First-principles data

Within r2SCAN+U, CeCr(BO3)2 (space group R-3) (at 300 kelvin) is found to have a lattice thermal conductivity along the a axis within a single 100 nm grain of 5.3 W m⁻¹ K⁻¹, a b-axis lattice thermal conductivity of a single 100 nm grain of 5.3 W m⁻¹ K⁻¹ and a κL along c in a single 100 nm grain of 3.1 W m⁻¹ K⁻¹.
Within r2SCAN+U+rVV10, KMnBr3 (space group Pnma) (at 300 kelvin) is found to have a lattice thermal conductivity along the a axis within a single 100 nm grain of 0.56 W m⁻¹ K⁻¹, a b-axis lattice thermal conductivity of a single 100 nm grain of 1.3 W m⁻¹ K⁻¹ and a κL along c in a single 100 nm grain of 0.49 W m⁻¹ K⁻¹.